According to DFT-r2SCAN, Mg at the In position (Mg_In) (4-fold site) in In2Ga2N3As [No. 160] (substitution level 1/8) (remark: doubtful) has a ΔE_sub of -1.67 eV.
According to AM05, Ir substituting for Si (10-fold site) in Nb5Si3 [Fmmm] (1 in 12) (remark: doubtful: it includes the strain energy of another functional's geometry) has a ΔE_sub of 1.51 eV.
At the r2SCAN+rVV10 level, Sn substituting for Si in Sc3PdAl3Si2 [P31m] (1 in 6) shows a ΔE_sub of 0.78 eV.
At the BEEF-vdW level, Ba at the Ca position (Ba_Ca) in CaCu3O4 [No. 65] (substitution level 1/4) (remark: doubtful: it includes the strain energy of another functional's geometry) shows a ΔE_sub of 0.46 eV.
According to DFT-r2SCAN, Zr at the Ta position (Zr_Ta) (site 2 of 2) in LuScTa2O8 [No. 3] (substitution level 1/4) has a ΔE_sub of 1.49 eV.
According to DFT-r2SCAN, Ag at the Pt position (Ag_Pt) (next to 1 Au, 10 Pt and 1 Sn) in Pt4AuSn [No. 11] (substitution level 1/16) has a ΔE_sub of -0.04 eV.
At the SCAN+rVV10 level, Br at the Se position (Br_Se) in Y6P3TeSe2 [No. 2] (substitution level 1/6) (remark: doubtful: it includes the strain energy of another functional's geometry) shows a ΔE_sub of 1.07 eV.
According to BEEF-vdW, Ga at the Zn position (Ga_Zn) in Sc4Ir2PdZn [No. 166] (substitution level 1/4) (remark: doubtful: it includes the strain energy of another functional's geometry) has a ΔE_sub of -0.20 eV.